With RPBE//rev-vdW-DF2, we obtain for HCO on EtCp-precovered Ir(211) (1.6 EtCp/nm²) (supercell area of 1.82 nm²) (remark: the same calculation in rev-vdW-DF2 missed its lab check on clean surfaces; the clean surface's cell may differ in width) a change in E_ads with respect to the pristine surface (positive = less strongly bound) of 0.07 eV.

With optB88-vdW//rev-vdW-DF2, we obtain for a SiH3SiH2 adsorbate on Si-terminated Mo3Si(110) bearing 5.9 I atoms nm⁻² (supercell area of 1.35 nm²) (remark: the same calculation in rev-vdW-DF2 missed its lab check on clean surfaces; an adsorbate has partly split) a change in E_ads with respect to the pristine surface (positive = less strongly bound) of 1.80 eV.

Calculations on Al(CH3)2 on dmap-precovered (2.2 nm⁻²) Al-terminated θ-CuAl2(001) (1.83 nm² cell, dmap: 1-dimethylamino-2-propoxide) with r²SCAN+rVV10//rev-vdW-DF2 (remark: the same calculation in rev-vdW-DF2 missed its lab check on clean surfaces; the surface itself rearranges; the clean surface's cell may differ in width) yield a change in E_ads with respect to the pristine surface (positive = less strongly bound) of 0.19 eV.

Calculations on CH3OH adsorbed on Rh(211) precovered with 1.7 (Cp) per nm² (1.78 nm² cell) with rev-vdW-DF2 (remark: this method missed its lab check on clean surfaces; the search may have missed a lower arrangement of the layer; the clean surface's cell may differ in width) yield a change in E_ads with respect to the pristine surface (positive = less strongly bound) of 0.11 eV.

With optB88-vdW//rev-vdW-DF2, we obtain for SiH3SiH2SiH2/TaSi2(10-12) (Si-terminated, Si precoverage 11.8 nm⁻²) (supercell area of 1.53 nm²) (remark: the same calculation in rev-vdW-DF2 missed its lab check on clean surfaces; an adsorbed state may be short-lived) a change in E_ads with respect to the pristine surface (positive = less strongly bound) of 0.24 eV.

With rev-vdW-DF2, we obtain for SiH2CH3 adsorbed on Co/Si-terminated CoSi(100) precovered with 1.3 iPr-amd per nm² (1.56 nm² cell, iPr-amd: N,N'-diisopropylacetamidinate) (remark: this method missed its lab check on clean surfaces; the clean surface's cell may differ in width) a change in E_ads with respect to the pristine surface (positive = less strongly bound) of -0.06 eV.

With RPBE//rev-vdW-DF2, we obtain for an Al(CH3)3 adsorbate on Al-terminated Al3Ta(110) bearing 8.6 Cl atoms nm⁻² (supercell area of 1.4 nm²) (remark: the same calculation in rev-vdW-DF2 missed its lab check on clean surfaces; the surface itself rearranges; the layer rearranges into a lower form than its reference; an adsorbed state may be short-lived; the layer has a lower arrangement that the search missed; may include a further rebuilding of the surface; it binds differently on the clean surface) a change in E_ads with respect to the pristine surface (positive = less strongly bound) of 0.46 eV.

Calculations on atomic N adsorbed on Mo(110) precovered with 2.3 acac per nm² (1.75 nm² cell, acac: acetylacetonate) with optB88-vdW//rev-vdW-DF2 (remark: the same calculation in rev-vdW-DF2 missed its lab check on clean surfaces; the layer has a lower arrangement that the search missed; the clean surface's cell may differ in width) yield a change in E_ads with respect to the pristine surface (positive = less strongly bound) of 0.09 eV.

With optB88-vdW//rev-vdW-DF2, we obtain for atomic H adsorbed on Ru(0001) precovered with 1.9 Me-amd per nm² (1.59 nm² cell, Me-amd: N,N'-dimethylacetamidinate) (remark: the same calculation in rev-vdW-DF2 missed its lab check on clean surfaces; the clean surface's cell may differ in width) a change in E_ads with respect to the pristine surface (positive = less strongly bound) of -0.02 eV.

With rev-vdW-DF2, we obtain for Si2Cl6 on CoSi2(111), Si-terminated, precovered with iPr-dad (0.7 nm⁻²) (1.49 nm² cell, iPr-dad: 1,4-diisopropyl-1,4-diazabutadiene) (remark: this method missed its lab check on clean surfaces; the clean surface's cell may differ in width) a change in E_ads with respect to the pristine surface (positive = less strongly bound) of -0.21 eV.

Calculations on W(CH3)6(ads) on Si-terminated t-WSi2(112) (W precoverage = 18.5 nm⁻²) (supercell area of 1.24 nm²) with RPBE//rev-vdW-DF2 (remark: the same calculation in rev-vdW-DF2 missed its lab check on clean surfaces; an adsorbed state may be short-lived; it may split as it lands; the layer is metastable; it binds differently on the clean surface) yield a change in E_ads with respect to the pristine surface (positive = less strongly bound) of -2.53 eV.

Calculations on Ni(iPr-dad)2 adsorbed on Ni/Si-terminated NiSi(111) precovered with 3.9 I per nm² (1.54 nm² cell, iPr-dad: 1,4-diisopropyl-1,4-diazabutadiene) with optB88-vdW//rev-vdW-DF2 (remark: the same calculation in rev-vdW-DF2 missed its lab check on clean surfaces; it binds differently on the clean surface) yield a change in E_ads with respect to the pristine surface (positive = less strongly bound) of 0.49 eV.

Calculations on Al(CH3)2Cl on Al/Sc-terminated Al3Sc(111) with 2.5 Me-amd nm⁻² preadsorbed (2.03 nm² cell, Me-amd: N,N'-dimethylacetamidinate) with r²SCAN+rVV10//rev-vdW-DF2 (remark: the same calculation in rev-vdW-DF2 missed its lab check on clean surfaces; an adsorbed state may be short-lived; the clean surface's cell may differ in width; it binds differently on the clean surface) yield a change in E_ads with respect to the pristine surface (positive = less strongly bound) of 0.17 eV.

Calculations on AlH3(N(CH3)3) adsorbed on Al/Rh-terminated RhAl(110) precovered with 3.0 CH2CHCH2 per nm² (1.01 nm² cell) with rev-vdW-DF2 (remark: this method missed its lab check on clean surfaces; it may split as it lands) yield a change in E_ads with respect to the pristine surface (positive = less strongly bound) of 0.86 eV.

Calculations on a TiCl4 adsorbate on Al-terminated Al3Ti(110) bearing 17.1 H atoms nm⁻² (supercell area of 1.4 nm²) with rev-vdW-DF2 (remark: this method missed its lab check on clean surfaces; an adsorbed state may be short-lived; the search may have missed a lower arrangement of the layer; it binds differently on the clean surface) yield a change in E_ads with respect to the pristine surface (positive = less strongly bound) of 1.10 eV.

With optB88-vdW//rev-vdW-DF2, we obtain for IrCl(CO)3_ad on the IrAl(110) facet terminated by both Al and Ir and already bearing CH3 at a surface density of 5.9 nm⁻² (supercell area of 1.02 nm²) (remark: the same calculation in rev-vdW-DF2 missed its lab check on clean surfaces; an adsorbed state may be short-lived; it may split as it lands) a change in E_ads with respect to the pristine surface (positive = less strongly bound) of 0.42 eV.